Computed values

1. SiO$_2$(0001) (α-quartz, 9.7 geminal SiOH/nm²), ordered monolayer of the silanetriol C6H3F5O3Si (O-H* + R-Si(OH)3 → O-Si(OH)2R* + H2O, R = pentafluorophenyl): rev-vdW-DF2 (remark: this kind of calculation missed its lab check; the silanes aren't cross-linked; at one density or more, includes a rearrangement of the surface) most favorable packing density by energy per molecule (2.44 or 3.25) 2.44 molecules/nm²
2. clean rutile SnO$_2$ (110) surface, ordered monolayer of the carboxylic acid C7H5F9O2 (R-COOH → RCOO* + H*, R = 1H,1H,2H,2H-perfluorohexyl, H* on a surface anion): BEEF-vdW on rev-vdW-DF2 geometries (remark: this kind of calculation missed its lab check; sensitive to the slab's thickness) optimal packing density among 1.86, 2.33 and 3.11 (lowest energy per molecule) 1.86 molecules/nm²
3. adsorbate-free AlN(10$\bar{1}$0), ordered monolayer of the amine C18H39N (R-NH2 → RNH2*, R = octadecyl): rev-vdW-DF2 (remark: this kind of calculation missed its lab check; at one density or more, protons moved, so the layer isn't quite the equation's product) optimal packing density among 2.59, 3.24 and 4.32 (lowest energy per molecule) 2.59 molecules/nm²
4. bare Pt(111), ordered monolayer of the amine C4H11N (R-NH2 → RNH2*, R = butyl): optB88-vdW on rev-vdW-DF2 geometries (remark: this kind of calculation missed its lab check) optimal packing density among 3.75, 4.28 and 5 (lowest energy per molecule) 3.75 molecules/nm²